First-principles data

## alpha-quartz silica (space group P3221), Ge–Na defect pair (Ge_Si–Na_i), charge 0, spin 1/2, about C1 symmetry, nucleus: Si with 4 O at 1.60 to 1.63 Å, 3.06 Å from the atom with the most spin
hybrid DFT (HSE06) results
remark: this charge is never the stable one; the isotropic part lacks core polarization
smallest-magnitude principal value of the ²⁹Si hyperfine tensor: 5.57 MHz
intermediate-magnitude principal value of the ²⁹Si hyperfine tensor: 7.36 MHz
²⁹Si A-tensor eigenvalue of greatest magnitude: 8.17 MHz

## β-silicon nitride, Al–Mg defect pair (AlSi–MgSi), charge 0, spin 1/2, about C1 symmetry, nucleus: Si with 4 N at 1.72 to 1.74 Å, 1.73 Å from the atom with the most spin, mean of 2 alike
hybrid DFT (HSE06) results
remark: the isotropic part lacks core polarization
smallest-magnitude principal value of the ²⁹Si hyperfine tensor: 26.8 MHz
intermediate-magnitude principal value of the ²⁹Si hyperfine tensor: 27.1 MHz
²⁹Si A-tensor eigenvalue of greatest magnitude: 27.9 MHz

## 4H-SiC (space group P63mc), Be on Si's site next to Be on Si's site, 4H polytype, charge -1, spin 1/2, on the hexagonal site of Si and the hexagonal site of Si, about C1 symmetry, nucleus: Si with 4 C at 1.86 to 1.90 Å, 1.86 Å from the atom with the most spin
hybrid DFT (HSE06) results
remark: the isotropic part lacks core polarization
smallest-magnitude principal value of the ²⁹Si hyperfine tensor: 23.8 MHz
intermediate-magnitude principal value of the ²⁹Si hyperfine tensor: 25.1 MHz
²⁹Si A-tensor eigenvalue of greatest magnitude: 26.9 MHz

## diamond cubic silicon, Au–Cr defect pair (Au_Si–Cr_i), charge -1, spin 2, about Cs symmetry, nucleus: Si with 4 Si at 2.32 to 2.36 Å, 4.83 Å from the atom with the most spin
hybrid DFT (HSE06) results
remark: sensitive to the k-mesh; the isotropic part lacks core polarization
smallest-magnitude principal value of the ²⁹Si hyperfine tensor: -12.9 MHz
intermediate-magnitude principal value of the ²⁹Si hyperfine tensor: -13.0 MHz
²⁹Si A-tensor eigenvalue of greatest magnitude: -15.2 MHz

## zinc-blende SiGe, Y-for-Si substitution (YSi), an ordered alloy, charge 0, spin 1/2, about Cs symmetry, nucleus: Si with 4 Ge at 2.39 to 2.42 Å and 1 Y at 3.33 Å, 2.39 Å from the atom with the most spin
hybrid DFT (HSE06) results
remark: sensitive to the k-mesh; the isotropic part lacks core polarization
smallest-magnitude principal value of the ²⁹Si hyperfine tensor: -8.64 MHz
intermediate-magnitude principal value of the ²⁹Si hyperfine tensor: -10.7 MHz
²⁹Si A-tensor eigenvalue of greatest magnitude: -15.9 MHz

## theta-alumina, Mg–Si defect pair (MgAl–SiAl), charge -1, spin 1/2, on the Al site with 4 O at a mean 1.77 Å and the Al site with 6 O at a mean 1.93 Å, about C1 symmetry, nucleus: Si with 4 O at 1.68 to 1.77 Å, part of the defect and with the most spin
hybrid DFT (HSE06) results
remark: this charge is never the stable one; the isotropic part lacks core polarization
smallest-magnitude principal value of the ²⁹Si hyperfine tensor: -629 MHz
intermediate-magnitude principal value of the ²⁹Si hyperfine tensor: -630 MHz
²⁹Si A-tensor eigenvalue of greatest magnitude: -739 MHz

## cubic indium oxide, Mg–Si defect pair (MgIn–SiIn), charge +1, spin 1/2, on the In site with 6 O at a mean 2.18 Å and the In site with 6 O at a mean 2.19 Å, about C1 symmetry, nucleus: Si with 4 O at 1.66 to 1.70 Å, part of the defect, 2.81 Å from the atom with the most spin
hybrid DFT (HSE06) results
remark: a lower, rearranged state exists; the isotropic part lacks core polarization
smallest-magnitude principal value of the ²⁹Si hyperfine tensor: 2.48 MHz
intermediate-magnitude principal value of the ²⁹Si hyperfine tensor: 3.60 MHz
²⁹Si A-tensor eigenvalue of greatest magnitude: 3.79 MHz

## HfSiO4 (space group I41/amd), Sc on Hf's site, charge +1, spin 1, about C1 symmetry, nucleus: Si with 4 O at 1.60 to 1.71 Å, 1.71 Å from the atom with the most spin
hybrid DFT (HSE06) results
remark: a lower, rearranged state exists; the isotropic part lacks core polarization
smallest-magnitude principal value of the ²⁹Si hyperfine tensor: 12.9 MHz
intermediate-magnitude principal value of the ²⁹Si hyperfine tensor: 13.7 MHz
²⁹Si A-tensor eigenvalue of greatest magnitude: 14.9 MHz